Al1 N2 Ti1 [P4/nmm, #129] by r2SCAN+rVV10, from the optical spectrum -> free-carrier plasma frequency ω_p 4.76 eV
Ca1 Cu2 [P6₃/mmc, #194] by r2SCAN, from the optical spectrum -> free-carrier plasma frequency ω_p 4.13 eV
Al4 B2 Cr2 Si1 [Cmmm, #65] by r2SCAN, from the optical spectrum -> free-carrier plasma frequency ω_p 5.43 eV
In3 S3 Se1 [R3m, #160] by r2SCAN+rVV10, from the optical spectrum -> free-carrier plasma frequency ω_p 3.42 eV
Bi4 Li3 Mg1 Sn4 Y4 [P4̄2m, #111] by r2SCAN+rVV10, from the optical spectrum -> free-carrier plasma frequency ω_p 3.93 eV
Sc7O2N5 [R-3m] by r2SCAN, from the optical spectrum -> free-carrier plasma frequency ω_p 4.20 eV
Ca2LuS3 [P-3m1] by r2SCAN, from the optical spectrum -> free-carrier plasma frequency ω_p 3.59 eV
Ge1 Mg13 O12 [P4/nmm, #129] by r2SCAN, from the optical spectrum -> free-carrier plasma frequency ω_p 2.74 eV